Computed values

- orthorhombic Ni7Ge (Pmm2): MACE-MPA-0 (machine-learned potential) (remark: without LO-TO splitting) highest optical phonon frequency at Γ 277 cm⁻¹